Simulation summary

In3AlP3As [P3m1]
functional: PET-OMat-S (machine-learned potential)
volume: 26 Å³ per atom